Compound, Method, Closest O(ads)–Ir(surf) contact [Å], Closest C(ads)–Ir(surf) contact [Å], Closest Si(ads)–Ir(surf) contact [Å], Longest oxygen-carbon bond length in the adsorbate [Å], Largest C-C bond length inside the adsorbate [Å], O–Si bond length in the adsorbate [Å]
SiH2OC(CF3)(CHC(CF3)(O)) adsorbate on Ir(100), rev-vdW-DF2, 2.13, 2.13, 2.35, 1.41, 1.55, 1.72